HSE06@PBE gives a (100)-oriented orthorhombic yttrium orthoaluminate surface (d_slab = 5.3 Å) a calculated minimum direct band gap of 4.854 eV.
PET-OMat-S (machine-learned potential) predicts that As incorporated on the Ge sublattice (AsGe) (next to 6 Li) in hexagonal lithium strontium hafnium germanide Li2SrHfGe2 in P-62m, No. 189 (1 in every 12 substituted) has a substitution energy of -0.86 eV.
revPBE predicts that trigonal InBPAs in P3m1, No. 156 has a calculated VBM–CBM gap of 0.00 eV.
PBE predicts that a (110)-oriented cubic aluminum antimonide surface (d_slab = 17.6 Å) has an ionization potential (IP) of 4.83 eV. Measurements on it find an ionisation energy of 5.22 eV (single crystal, (110) face, 2e+17 carriers per cm³, 300 K, p-type, photoemission threshold).
r2SCAN predicts that PtAuSn8 in C222 has a V/N of 24.8 Å³ per atom.
PET-OMat-S (machine-learned potential) predicts that monoclinic intermetallic PtNi7 in C2/m, No. 12 has an E_form of -0.03 eV per atom.
PBEsol predicts that Cl incorporated on the C sublattice (ClC) in orthorhombic LaB4C2 in Amm2, No. 38 (1 in every 8 substituted) has a DOS within ~0.4 eV of E_F of 0.129 states/eV per atom.
PBEsol predicts that a (010)-oriented orthorhombic intermetallic Fe5CoNi2 surface in Cmm2, No. 35 (d_slab = 9.6 Å) has a work function of 4.92 eV.
PBEsol predicts that a (110)-oriented tetragonal lead cadmium telluride Pb4CdTe5 surface in I4/m, No. 87 (d_slab = 7.1 Å) has an ionization potential (IP) of 4.35 eV.
LDA predicts that tetragonal intermetallic Mg2Ni in I4/mcm, No. 140 has a lattice parameter along the a axis of 6.093 Å, a length of lattice vector c of 5.201 Å, a mass density of 3.692 g/cm³, an avg. NN distance r_NN of 2.594 Å and a shortest interatomic contact of 2.594 Å. When Mg2Ni (Mg2Ni type, P6222) is measured, the density is 3.46 g/cm³.
AM05 gives Ti incorporated on the Nb sublattice (TiNb) in rhombohedral Nb2CN in R-3m, No. 166 (Ti doping level: 25%) a DOS within ~0.4 eV of E_F of 0.350 states/eV per atom.
r2SCAN gives a nanosheet of W3Se4S2 (remark: doubtful: the cell and its end members may not have kept one structure) an alloy formation energy referenced to the corresponding WS2 and WSe2 sheets of -1.616 meV per atom.
SevenNet-0 (machine-learned potential) predicts that Sb2SSeTe in P21/m has a lowest optical phonon frequency at Γ (imaginary shown as negative) of 22.29 cm-1.
r²SCAN+D3(BJ) predicts that a nanosheet of hexagonal bismuth telluroiodide in P63mc, No. 186 (layer number N = 1) has a calculated minimum direct band gap of 2.212 eV. When bulk BiTeI (P-3m1) is measured, the band gap is 0.38 eV.
SevenNet-0 (machine-learned potential) gives RuCoSi2 in P21 a bulk elastic modulus of 193 GPa.
PBE+D3(BJ) gives a nanosheet of monoclinic ordered MoS1.5Se0.5 in C2/m, No. 12 (layer number N = 1) (remark: doubtful) an ionization potential (IP) of 5.50 eV.